formula, system, theory, remark, result
"TiN(111) covered by a complete O layer continuing the N sublattice, with H on one third of the O atoms", "H2O adsorbed on a full inhibitor layer of trimethoxy(propyl)silane (bound by Si(nPr)(OMe)3 + H* → SiC5H13O2* + CH4O; 1.8 per nm²), 1.62 nm² cell, gas at 10 Pa", transition-state theory on rev-vdW-DF2//r2SCAN+rVV10, r2SCAN+rVV10 missed its lab check on layers' densities and losses, "log10 θ_mol,eq (fractional, non-reactive) at 250 °C -5.5"
a-HfO2 (6.7 OH/nm²), "reaction GaCl3 → GaCl2* + Cl* at a full inhibitor layer of aniline (bound by aniline + OH* → C6H6N* + H2O; 4.2 per nm²), 1.19 nm² cell", rev-vdW-DF2//r2SCAN+rVV10, "not checked against measurements; from a constrained structure, not a true saddle; one patch of a glass that a learned potential made; the constraint may raise the top", "TS energy relative to separated reactants 0.26 eV; activation barrier from the adsorbed state 1.22 eV; shift of the transition-state energy by the inhibitor, inhibited less uninhibited surface, each at its best site 1.62 eV"
α-cristobalite SiO2(101) with 4.9 single silanols per nm², "reaction O-[C3H9Si]* + HfCl4 → O-HfCl3* + [C3H9Si]Cl at a full inhibitor layer of (dimethylamino)trimethylsilane (bound by SiMe3(NMe2) + H* → SiC3H9* + C2H7N; 2.5 per nm²), 1.63 nm² cell", ωB97M-V//r2SCAN+rVV10, not checked against measurements, "TS energy relative to separated reactants 0.84 eV; overall reaction energy, separated reactants to separated products -0.35 eV"
bare Ru(0001), "reaction CoCp2 → C10H9Co* + H* (by C-H scission; CoCp2 = bis(cyclopentadienyl)cobalt) at a full inhibitor layer of bis(dimethylamino)dimethylsilane (bound by SiMe2(NMe2)2 → SiC6H17N2* + ½ H2; 1.9 per nm²), less one molecule per cell,, 1.57 nm² cell, gas at 10 Pa", transition-state theory on r2SCAN+rVV10, not checked against measurements; assumes that the H is carried off; with estimated vibrations, "log₁₀ of the net reaction rate per surface site (s⁻¹) at 150 °C, side reactions ignored 4.3; log₁₀ of the net reaction rate per surface site (s⁻¹) at 250 °C, side reactions ignored 4.2; log₁₀ of the net reaction rate per surface site (s⁻¹) at 350 °C, side reactions ignored 4.2"
bare W(110), "reaction [C4H9S]* + AlMe3 → Me* + [C4H9S]AlMe2* (AlMe3 = trimethylaluminium) at a full inhibitor layer of butanethiol (bound by BuSH → C4H9S* + ½ H2; 6.1 per nm²), less one molecule per cell,, 1.48 nm² cell", r2SCAN+rVV10, not checked against measurements; the reference layer relaxed to a lower form, "final-state energy with products adsorbed, relative to reactants at infinite separation -0.63 eV"